| formula | case | method | remark | optical (vertical) transition level ε_opt(+1→0) with respect to the valence band maximum of amorphous Y₂O₃ [eV] | E_relax after vertical transition (+1 → 0) [eV] | optical (vertical) transition level ε_opt(0→+1) with respect to the valence band maximum of amorphous Y₂O₃ [eV] | E_relax after vertical transition (0 → +1) [eV] | ΔQ = (Σ m_i ΔR_i²)^½ between charge states +1 and 0 [amu^½ Å] |
|---|---|---|---|---|---|---|---|---|
| V_O near the a-Y₂O₃/a-SiO₂ interface | mixed Si/Y coordination (1 Si, 3 Y), 0.7 Å inside a-Y₂O₃ from interface 1 | DFT-HSE06 | one site in one model; a nearby site is lower; a lower state of another sort isn't counted; this method missed its lab check | 3.94 | 1.58 | 0.87 | 1.49 | 4.0 |